According to DD-RSH-CAM, K on the Si site (K_{Si}) in sinoite (Si2ON2) has a ZPL energy for electron capture by the -1 charge state of 4.40 eV, a reorganization energy for electron capture by the q = -1 defect of 1.22 eV, a mean phonon energy of the q → q − 1 electron-capture transition with q = -1 of 93 meV, a classical activation energy for non-radiative electron capture by a centre of charge -1 of 2.07 eV, a PL band maximum ħω_max for radiative capture of a CBM electron in charge state -1 of 3.18 eV and a luminescence band width at 300 K for capture of an electron by the defect with charge -1 of 0.81 eV.
At the r²SCAN level, SrTiO3 (space group Pm-3m) (cubic perovskite structure, in shear on (110) along [001], other stresses relaxed) (remark: in r2SCAN the structure is unstable, or nearly so, even before it's strained) shows a ΔV/V_0 at shear strain γ = 42% of 7.6 %, a ΔV/V_0 at shear strain γ = 45.5% of 9.5 %, a ΔV/V_0 at shear strain γ = 49% of 11.5 % and a ΔV/V_0 at shear strain γ = 52.5% of 13.6 %.
At the HSE06 on r2SCAN+rVV10 geometries level, antipolar orthorhombic Pbca HfO2 with a barium cation fraction of 3.12% and a compensating oxygen-vacancy concentration of 1.56% of O sites (clamped to the polar phase's (001) plane at -2% biaxial strain, in its own lowest orientation, one quasi-random Hf31BaO63 cell) (remark: not checked against measurements) shows a HOMO offset relative to the polar Pca2_1 film, with levels aligned at the anions of -0.19 eV and an E_CBM − E_CBM(polar Pca21 film), aligned at the anions of -0.06 eV.
According to PBEsol, interstitial O at the coincidence interface of tetragonal MoSi2(110) with bcc Ta(110) (one solute atom per 1.06 nm², matched at 3:7 surface cells, rotated by 24.7°, Ta strained by 1.4% and -3.1%) (remark: not checked against measurements; an idealized interface, with no sites tried inside the Ta) has a lowest segregation energy relative to an interstitial site in bulk MoSi2 (negative = favored) of -4.77 eV.
At the transition-state theory on rev-vdW-DF2//r2SCAN+rVV10 level, the reaction [C4H9S]* + Mo(CO)6 → [C4H9S]Mo(CO)5* + CO at a full inhibitor layer of butanethiol (bound by BuSH → C4H9S* + ½ H2; 5.9 per nm²) on clean Mo(110) (1.54 nm² cell, gas at 10 Pa) (remark: not checked against measurements; a structure isn't fully relaxed; from a constrained structure, not a true saddle; with estimated vibrations) shows a base-10 logarithm of the unimolecular rate constant from the adsorbed state in s⁻¹ at 250 °C of -39.3.
At the r²SCAN level, an In atom (neighbours O at 2.02, 2.10, 2.18 and 2.23 Å; H at 1.88 Å; nearest metal In at 3.24 Å; 1.88 Å from the defect) at an O vacancy holding two H (charge 0; as two H on metals; the missing O was bonded to 4 In; nearest metals In at 2.1 Å, In at 2.3 Å, In at 2.3 Å, In at 2.5 Å and Zn at 3.5 Å) in low-density a-InGaZnO4 (ρ = 5.53 g/cm³) (remark: not checked against measurements; a learned potential made the glass; the structure isn't a minimum in HSE06; with the core hole its sign may differ) shows a ΔE_B(In 1s, initial state) with respect to the pristine-film In average of 0.32 eV and an initial-state contribution to the In 1s binding energy shift, referenced to the same atom with no defect present of 0.30 eV.
According to r2SCAN+rVV10, a single W adatom on Ru(0001) with Si in a quarter of its top layer (remark: this method missed its lab check on metal adatoms; the slab's magnetism may be an artefact; the added element's arrangement is assumed) has an E_ad, free-atom reference (negative for exothermic adsorption) of -6.156 eV.
At the RPBE on rescaled PBEsol geometries level, the step running along the [011] direction on the (100) facet of Rh (space group Fm-3m) (unreconstructed, one layer high, from the vicinal (7 -1 1) surface with terraces 9.3 Å wide) (remark: the same calculation in r2SCAN+rVV10 missed its lab check) shows a step energy per repeat unit along the edge of 161 meV and an E_step per unit length of 59.3 meV/Å.
At the r2SCAN+rVV10 level, Ir_6 cluster on 1L-WSe2 (lowest form found, unreacted with the surface) (remark: this method missed its lab check) shows a per-atom dissociation energy of the supported cluster into isolated adatoms of 2.08 eV, an energy to remove one atom from the cluster as an isolated adatom of 2.98 eV, a formation energy per atom relative to the bulk metal of 2.96 eV, an average binding energy per atom of the supported cluster, free-atom reference (positive = bound) of 4.62 eV and a reaction energy for dissociation into adsorbed fragments of 3 and 3 atoms of 5.06 eV.
At the PBEsol level, lutetium-doped wurtzite AlN (16.7% of cation sites) ((0001) film at -3% biaxial strain, one quasi-random Al40Lu8N48 cell) (remark: the same calculation in r2SCAN+rVV10 missed its lab check) shows a high-frequency relative permittivity ε_∞ perpendicular to c of 5.04 and an ε_zz^∞ (z ∥ c) of 5.26.
At the r2SCAN ΔSCF level, a H interstitial defect (H_{i}) in cubic Y2O3 (charge -1, atom: O with 4 Y at 2.21 to 2.29 Å, 2.5 Å from the defect) (remark: such values missed their lab check) shows an O 1s XPS chemical shift relative to the defect-free host of -0.38 eV, an initial-state O 1s binding-energy shift with respect to the pristine crystal of -0.40 eV and a final-state relaxation contribution to the O 1s BE shift from the perfect-lattice value of 0.02 eV.
According to ωB97M-V on a saddle from the learned potential OrbMol-v2, WF6 + SiH3N(CH3)2 → W(N(CH3)2)F5 + SiH3F (ligand exchange, gas phase) (remark: not checked against measurements; DFT didn't confirm this saddle) has an E_el(TS) − ΣE_el(isolated reactants) for the singlet path of 14.6 kJ/mol.
According to PBE0-D3(BJ), gaseous Te(iBu)Cl has an electric dipole moment of 2.53 D, an energy of the highest-lying occupied molecular orbital of -6.13 eV, a calculated E_gap (HOMO-LUMO) of 3.98 eV, a zero point energy of 322.6 kJ/mol, a S⦵(298 K) of 398 J/(mol K) and a harmonic frequency of the strongest IR band of 3126 cm^-1.
According to ωB97M-V//ωB97X-D3(BJ), the gas-phase dissociation Ge(vinyl)3⁻ → Ge(vinyl)2 + C2H3⁻ (remark: not checked against measurements) has a dissociation energy at 0 K of 3.18 eV.
At the r²SCAN level, N occupying the oxygen site in amorphous 1:3:2 In-Ga-Zn oxide (at an O site originally bonded to Ga at 1.85 Å, In at 2.09 Å, In at 2.09 Å, Fermi level at the conduction band minimum, against ½N2 and ½O2) (remark: a learned potential made the glass; not checked against measurements, and a related check on crystals missed; a single hole may be bound too weakly; one site in one model) shows a ΔE_f (charge 0) of 4.69 eV.
According to r2SCAN ΔSCF on r2SCAN+rVV10 geometries, a C atom (in C14H17Ru; bonded to 2 H and 2 C; one of 2 alike) of the adsorbed product of the step Ru(EtCp)2 → C14H17Ru* + H* (Ru(EtCp)2 dissociates at a C-H bond of an ethyl's CH3) on Ir(111) surface with a 1/4 ML (2×2) oxygen overlayer in fcc hollow sites (coverage 0.98 per nm²) (remark: not checked against measurements; the product may have lower forms) has a core-level C 1s binding-energy shift (relative to C bonded to 2 H and 2 C in gaseous Ru(EtCp)2, after adding the adsorbate-free surface's work function) of -1.14 eV, an initial-state part of the C 1s shift (relative to C bonded to 2 H and 2 C in gaseous Ru(EtCp)2, after adding the adsorbate-free surface's work function) of 1.15 eV and a final-state (screening) part of the C 1s shift (relative to C bonded to 2 H and 2 C in gaseous Ru(EtCp)2, after adding the adsorbate-free surface's work function) of -2.29 eV.
At the r2SCAN+rVV10 level, a ZrO2(001) thin-film capacitor (polar Pca21 phase, LaO-terminated LaNiO3(001) electrodes, short-circuited) (8 cation planes thick, cubic perovskite LaNiO3 strained to fit the film, abrupt single-domain model, polarization counted from cubic fluorite, planes counted from the interface that the polarization points away from) (remark: not checked against measurements; the electrode is strained by up to 5.7%; an electrode reconstructed) shows a polar cation–anion off-centring along the film normal in cation layer 2 of 0.28 angstrom, a polar cation–anion off-centring along the film normal in cation layer 3 of 0.28 angstrom, a polar cation–anion off-centring along the film normal in cation layer 4 of 0.28 angstrom, a polar cation–anion off-centring along the film normal in cation layer 5 of 0.28 angstrom, a polar cation–anion off-centring along the film normal in cation layer 6 of 0.27 angstrom and a polar cation–anion off-centring along the film normal in cation layer 7 of 0.27 angstrom.
According to transition-state theory on optB88-vdW//r2SCAN+rVV10, tetrakis(dimethylamido)hafnium adsorbed on a full inhibitor layer of 1,2,4-triazole (bound by triazole → C2H2N3* + ½ H2; 5.4 per nm²) on clean Cu(111) (1.48 nm² cell) (remark: not checked against measurements; with estimated vibrations) has an Arrhenius E_des for intact molecular desorption at 250 °C of 2.09 eV, a log10 of the molecular desorption rate constant in s⁻¹ at 150 °C of -2.6, a log10 of the molecular desorption rate constant in s⁻¹ at 250 °C of 2.2 and a log10 of the molecular desorption rate constant in s⁻¹ at 350 °C of 5.4.
According to rev-vdW-DF2//r2SCAN+rVV10, the etch step (*O)2Si(CH3)2 + HF(g) + H2O(g) → (*O)SiF(CH3)2 + *OH + H2O(g) (HF breaking the Si-O back bond, with H2O as the proton's relay) on a-SiO2 with a surface Si-CH3 concentration of 4.1 × 10¹⁴ cm⁻² (at the Si that starts bonded to O at 1.64, O at 1.65, C at 1.84 and C at 1.85 Å, whose 1.65 Å bond breaks, 1.45 nm² cell) (remark: r2SCAN+rVV10 missed its lab check on barriers; a lower adsorbed state, with the proton already passed, may exist; may include the release of crowding strain; one patch of a glass that a learned potential made; one site of one small amorphous model) has an E_a (from the adsorbed state) of 1.23 eV.
According to transition-state theory on r2SCAN+rVV10, the reaction AsH3(g) → AsH2* + H* (dissociative adsorption) at two neighbouring rebonded atoms at a step's foot (bare Si and bare Si) on bare Si(001)-(2×1) surface with rebonded SB steps (4.73 nm² cell) (remark: this method missed its lab check on barriers; the steps were kept buckled, though a level form with spins is lower in some methods) has a log₁₀ of the rate of crossing the barrier from the gas, per free site, in s⁻¹, at p = 1 Torr and T = 600 °C of 4.4, a log₁₀ of the rate of crossing the barrier from the gas, per free site, in s⁻¹, at p = 1 Torr and T = 800 °C of 4.1, a log₁₀ of the rate of crossing the barrier from the gas, per free site, in s⁻¹, at p = 1 Torr and T = 1000 °C of 4.0, a log10(k/s⁻¹) from the adsorbed state at 400 °C of 11.6, a log10(k/s⁻¹) from the adsorbed state at 600 °C of 11.8 and a log10(k/s⁻¹) from the adsorbed state at 800 °C of 11.9.
At the PBEsol level, layered hexagonal ZnO doped with 25 cat% Ca, held flat (stress-free, one quasi-random Zn36Ca12O48 cell) (remark: not checked against measurements) shows a relative energy (wurtzite phase = 0) of 79.2 meV per formula unit.
According to PBEsol, TiSi2 (space group Fddd) (C54 structure, axes b < a < c, in tension along [110], other stresses relaxed) (remark: not checked against measurements) has a critical engineering strain ε_c at peak tensile stress of 19.7 %.
At the PBE0-D3(BJ)//ωB97X-D3(BJ) level, the gas-phase dissociative electron attachment e⁻ + Hf(NMe2)2(OiPr) → Hf(NMe2)2⁻ + OiPr (remark: not checked against measurements) shows an E_th (thermochemical, 0 K) of 4.92 eV.
At the r2SCAN+rVV10 level, the reaction Si-O + HF → Si-F + H-O of one molecule with one Si-O bond in phosphosilicate glass with one P to eight Si (modelled as Si32P4O74) (at one 1.63 Å bond picked for a low product, with the attacked Si bonded to 4 O, and the leaving O to 2 Si at an angle of 156° to the bond) (remark: barely checked against measurements; the glass is a bond-switching model; probably about 0.2 eV too low, to judge by coupled cluster on molecules) shows a TS energy (relative to the isolated molecule and bare glass) of 1.01 eV and an energy barrier relative to the most stable pre-reaction complex at the bond of 1.08 eV.